Computed values

Formula	Space group	System	Functional	Remark	Result
Ti5NbC6	#164	neutral O interstitial defect, cell size N_atoms = 48	r2SCAN	-	electronic DOS in a window of about ±0.4 eV centered on the Fermi energy 0.199 states/eV per atom
Sn5Se6	#12	-	PBEsol	-	minimum atomic pair distance r_min 2.840 Å
Pb3Sn4GeSe2Te6	#6	-	PET-MAD-S 1.6 (machine-learned potential)	-	E_form -0.36 eV per atom
PdRb2H6	#225	Ba-for-Rb substitution, 1 in every 8 substituted	DSH	-	theoretical HOMO-LUMO gap 0.000 eV
Ag8Rh	#139	-	r2SCAN	-	a-axis length 8.595 Å; lattice parameter c 4.098 Å; theoretical density 10.60 g/cm^3; mean distance to the closest neighbouring atom 2.833 Å; minimum atomic pair distance r_min 2.823 Å
Sc2O2ClBr	Pmm2	-	SevenNet-0+D3(BJ) (machine-learned potential)	-	softest optical mode frequency at q = 0 (negative if unstable) 51.64 cm-1
Al3Pd3PtSi	#146	Ag-for-Pt substitution, 1 in every 4 substituted	r2SCAN	-	electronic DOS in a window of about ±0.4 eV centered on the Fermi energy 0.261 states/eV per atom
Al3In2As5	#8	neutral Al antisite on the As site (site 3 of 5), pure-element reservoirs, 30-atom supercell	BEEF-vdW	doubtful: it includes the strain energy of another functional's geometry	E_f 3.31 eV
NbTa8	I4/mmm	-	BEEF-vdW	-	electronic DOS in a window of about ±0.4 eV centered on the Fermi energy 1.385 states/eV per atom
Ba2NCl	#166	O-for-Cl substitution, doped with 14.3% oxygen	r2SCAN	-	total spin magnetic moment of the cell 1 Bohr magnetons; largest local spin magnetic moment μ_spin 0.189 Bohr magnetons
CrTi5C2N4	#1	neutral H interstitial defect, cell size N_atoms = 24	r2SCAN	-	electronic DOS in a window of about ±0.4 eV centered on the Fermi energy 0.327 states/eV per atom; spin polarization near EF -6.31 %; total spin magnetic moment of the cell 4.299 Bohr magnetons; largest local spin magnetic moment μ_spin 2.098 Bohr magnetons
CuNiIrBa (11-20) surface	#160	slab thickness = 8.4 Å	rMS-RPBEl	-	electronic DOS in a window of about ±0.2 eV centered on the Fermi energy 1.038 states/eV per atom